Compound & Space group & System & Theory & Remark & Directionally averaged hole effective mass (harmonic mean) [m_0] \\
\hline
tetragonal Na₂NbO₄Tl & #121 & biaxially strained by -1% in the (110) plane & optB86b-vdW & - & 2.611 \\
monoclinic hafnium dioxide & #14 & sheared by +4.5% between the [010] and [001] axes & r2SCAN meta-GGA & doubtful & 2.636 \\